- HfVGaN [P-3m1], Hf<sub>Ga</sub><sup>×</sup>, relative to the pure elements, supercell of 32 atoms: PET-OMat-S (machine-learned potential) formation energy 1.14 eV
- Sc<sub>3</sub>GaN [Pm-3m], N<sub>Ga</sub><sup>×</sup>, relative to the pure elements, supercell of 35 atoms: r2SCAN+SOC (remark: doubtful: it includes the strain energy of another functional's geometry) formation energy 1.90 eV
- CaMg<sub>5</sub>Y<sub>4</sub> [P4/mmm], Va<sub>Y</sub><sup>×</sup> (8-fold site), relative to the pure elements, supercell of 40 atoms: MACE-MPA-0 (machine-learned potential) formation energy 1.55 eV
- CdZn<sub>3</sub>SnO<sub>6</sub> [R3m], Sn<sub>Zn</sub><sup>×</sup> (site 2 of 3), relative to the pure elements, supercell of 33 atoms: r2SCAN+D3(BJ) formation energy -0.20 eV